Calculated properties

OFR2 gives a Ni_Cd center in zinc-blende CdS in F4̄3m, no. 216 (sublattice concentration 1/16) a total spin magnetic moment of the cell of 1.999 Bohr magnetons and a largest local spin magnetic moment μ_spin of 1.282 Bohr magnetons. vdW-DF-C09 gives a (112̄0)-oriented IrV₂C surface in P6₃/mmc, no. 194 (5.6 Å thick film) (remark: doubtful: it includes the strain energy of another functional's geometry) a γ_surf of 3.92 J/m2. HSE06 predicts that a neutral Cl vacancy in CsCdCl2Br in P4/mmm (40-atom cell) has a theoretical electronic gap between occupied and empty levels of 0.000 eV. HSE12s gives Hf₂MnIn₂S₆ in C2/m, no. 12 a magnetic moment per atom of 0.45 μ_B/atom. r2SCAN predicts that a neutral Tl_Ba center in NbTlBa₂O₆ in R3̄, no. 148 (30-atom host supercell) has a total spin magnetic moment of the cell of 1 Bohr magnetons and a largest local spin magnetic moment μ_spin of 0.227 Bohr magnetons. r2SCAN+D3(BJ) predicts that a neutral Inᵢ center in Bi₄InSe₇ in P3̄m1, no. 164 (supercell size: 36 atoms, reference: pure elements) has an E_form of 0.62 eV. r2SCAN predicts that the (100) surface of Hg2SeTe in Pmn21 (6.7 Å film) has a γ_surf of 0.18 J/m2. TASK gives a (112̄0)-oriented Al₂Pt₄LaMg surface in R3̄m, no. 166 (10.7 Å thick film) a D(E) averaged from about 0.2 eV below to about 0.2 eV above E_F of 0.348 states/eV per atom.